Computed values

1. Rb2PtAs2S6 [P-3]: r2SCAN+rVV10 shifted to the HSE06 gap index of refraction at 589 nm for light polarized perpendicular to the c-axis 3.19, refractive index at 589 nm for light polarized along c 2.58
2. P₁₅H [P1̄, triclinic]: r2SCAN+rVV10 shifted to the HSE06 gap refractive index at 589 nm for light polarized at 37° to a 3.05, refractive index n for 589 nm light polarised at 29° to the c axis 3.17, n(589 nm) at 46° from the b axis 3.48
3. Ti₂V(PO₄)₃ [R3̄c, rhombohedral]: r2SCAN+U shifted to the HSE06 gap index of refraction at 589 nm for light polarized perpendicular to the c-axis 1.90, refractive index at 589 nm for light polarized along c 1.68
4. ErPaMoO₆ [P4₂nm, tetragonal]: r2SCAN shifted to the HSE06 gap index of refraction at 589 nm for light polarized perpendicular to the c-axis 2.33, refractive index at 589 nm for light polarized along c 2.46
5. Rb₃SmDy₂S₆ [C2/m, monoclinic]: r2SCAN+rVV10 shifted to the HSE06 gap refractive index n for 589 nm light polarised normal to (001) 2.18, refractive index nb at 589 nm 2.29, real part of the refractive index for E ∥ a at 589 nm 2.29
6. Tl2Cd(CO3)2 [R-3m]: r2SCAN+rVV10 shifted to the HSE06 gap index of refraction at 589 nm for light polarized perpendicular to the c-axis 2.06, refractive index at 589 nm for light polarized along c 1.84
7. KBaVS4 [P21/m]: r2SCAN+rVV10 shifted to the HSE06 gap refractive index n for 589 nm light polarised at 32° to the c axis 2.44, refractive index at 589 nm for light polarized at 14° to a 2.58, refractive index nb at 589 nm 2.61
8. Nd₄Cu(TeO₃)₅Cl₃ [C2, monoclinic]: r2SCAN shifted to the HSE06 gap refractive index n for 589 nm light polarised at 62° to the c axis 2.02, refractive index at 589 nm for light polarized at 27° to a 2.05, refractive index nb at 589 nm 2.06
9. LaAuS₂ [C2/m, monoclinic]: r2SCAN+rVV10 shifted to the HSE06 gap refractive index nb at 589 nm 2.46, refractive index at 589 nm for light polarized at 33° to a 2.52, refractive index n for 589 nm light polarised at 54° to the c axis 2.88
10. TlBr5 [Cm]: r2SCAN+rVV10 shifted to the HSE06 gap refractive index nb at 589 nm 1.84, refractive index n for 589 nm light polarised at 41° to the c axis 2.51, refractive index at 589 nm for light polarized at 15° to a 2.83
11. Ga₄SnTe₇ [Pmn2₁, orthorhombic]: r2SCAN+rVV10 shifted to the HSE06 gap real part of the refractive index for E ∥ a at 589 nm 4.02, refractive index nb at 589 nm 3.71, refractive index at 589 nm for light polarized along c 3.87
12. Eu(NH3)2(BH4)2 [Pbcn]: r2SCAN+rVV10 shifted to the HSE06 gap real part of the refractive index for E ∥ a at 589 nm 1.64, refractive index nb at 589 nm 1.66, refractive index at 589 nm for light polarized along c 1.61
13. TlNO3-III [Pnma]: r2SCAN shifted to the HSE06 gap real part of the refractive index for E ∥ a at 589 nm 1.95, refractive index nb at 589 nm 1.90, refractive index at 589 nm for light polarized along c 1.97 [experimental value: refractive index = 1.817 (orthorhombic, at 589 nm)]
14. Sr₂RhH₅ [I4mm, tetragonal]: r2SCAN shifted to the HSE06 gap index of refraction at 589 nm for light polarized perpendicular to the c-axis 1.92, refractive index at 589 nm for light polarized along c 2.28
15. Cs₂TaI₂Br₄ [I4/mmm, tetragonal]: r2SCAN+rVV10 shifted to the HSE06 gap index of refraction at 589 nm for light polarized perpendicular to the c-axis 1.97, refractive index at 589 nm for light polarized along c 1.96
16. Ag₃PbF₇ [Cm, monoclinic]: r2SCAN shifted to the HSE06 gap refractive index nb at 589 nm 1.91, refractive index at 589 nm for light polarized along c 1.95, refractive index at 589 nm normal to the bc plane 2.06